Simulation summary

Within HISS, a sulfur-on-oxygen substitution in monoclinic ZrO2 (O site surrounded by 3 Zr atoms averaging 2.09 Å away, m_tot(q = +1) = 1 μB, m_tot(q = 0) = 0 μB) (remark: it has rearranged away from the named sites; one charge is never the lowest (negative U); the host also self-traps holes; such values missed their lab check) is found to have a PL band width W(0 K) for hole capture by the 0 state of 0.46 eV.
Within HSE06-D3(BJ)//r²SCAN+rVV10 with a ωB97M-V cluster correction, the reaction SiHCl3(g) → SiCl3* + H* (dissociative adsorption) at the two atoms of one dimer (bare Si and bare Si) on otherwise H-covered Si(001)-2×1 (2.36 nm² cell) (remark: r2SCAN+rVV10 missed its lab check on barriers) is found to have an activation barrier relative to the adsorbed state of 0.44 eV, a transition-state energy relative to the separated reactants of -0.05 eV, a backward reaction barrier of 2.63 eV and an E_a,overall (largest energy increase from any state to a later one) of 0.44 eV.
Within transition-state theory on rev-vdW-DF2//r²SCAN+rVV10, the reaction CoCp2 → C10H9Co* + H* (by C-H scission; CoCp2 = bis(cyclopentadienyl)cobalt) on Cu(111) (clean surface) (cell footprint 0.88 nm², gas pressure set to 10 Pa) (remark: this method missed its lab check on sticking probabilities) is found to have an Arrhenius activation energy of the surface reaction starting from the adsorbed state at 250 °C of 0.92 eV, a log10 of the first-order rate constant for reaction of the adsorbed species, in s⁻¹, at 250 °C of 2.9, a common logarithm of the rate coefficient for the reverse process (per second) at 250 °C of 5.6 and a log10 of the reactive sticking coefficient at 250 °C of -4.9.
Within optB88-vdW//rev-vdW-DF2, MoO(OH)* → MoO2* + H* on the Mo/Si-terminated (110) surface of tetragonal MoSi2 (remark: this method puts whole depositions too far uphill) is found to have a reaction energy with each species adsorbed separately of -0.13 eV.
gaseous W(CO)4(CNMe)⁺ (cation of: tetracarbonyl(methyl isocyanide)tungsten) was studied in ωB97M-V//ωB97X-D3(BJ), where its spin multiplicity of the lowest electronic state equals 2.
Within transition-state theory on r²SCAN+rVV10, the reaction O-AlEt2* + H2O → O-AlEt(OH)* + C2H6 (co-reactant's ligand exchange; following O-H* + AlEt3 → O-AlEt2* + C2H6; the grafted Al is bonded to one O and one OH of the surface) on hydroxylated (101) surface of α-cristobalite SiO2, 4.9 OH nm⁻², all single silanols (lateral cell area of 1.63 nm²) (remark: this method missed its lab check on barriers) is found to have a log10 of the rate in s⁻¹ per unoccupied site for gas-phase reactant at 1 Torr crossing the barrier at 300 °C of 4.8, a log10 of the rate in s⁻¹ per unoccupied site for gas-phase reactant at 1 Torr crossing the barrier at 400 °C of 4.3, a lg(k/s⁻¹), adsorbed state → TS, at 100 °C of 4.8, a lg(k/s⁻¹), adsorbed state → TS, at 200 °C of 6.3, a lg(k/s⁻¹), adsorbed state → TS, at 300 °C of 7.3 and a lg(k/s⁻¹), adsorbed state → TS, at 400 °C of 8.0.
the gas-phase ion-pair formation e⁻ + Rh(iPr-amd)(CO)2 → Rh(CO)2⁻ + iPr-amd⁺ (rearranged) + e⁻ (iPr-amd: N,N'-diisopropylacetamidinato) was studied in PBE0-D3(BJ)//ωB97X-D3(BJ) (remark: not checked against measurements), where its thermochemical reaction threshold ΔE(0 K) equals 7.46 eV.
Within PBEsol, HfO2:Zr in the polar orthorhombic phase at 50% cation substitution, the dopants filling adjacent (100) cation planes in turn (Hf16Zr16O64 cell at its equilibrium lattice parameters) is found to have a unit-cell edge length a of 5.243 Å, a unit-cell parameter b of 5.034 Å and a c-axis lattice parameter of 5.056 Å.